Simulation summary

Formula, Space group, Method, Formation energy relative to the convex hull [meV atom⁻¹], Cohesion energy [eV/atom], Density ρ [g cm⁻³], Formation energy with SOC [eV/atom]
Pd₂PuO₆, "P3̄1m, #162", r2SCAN, 15, 4.64, 8.36, -1.502
Rb₂HgHfI₆, "R3̄, #148", r2SCAN+rVV10, 84, 2.95, 5.05, -1.146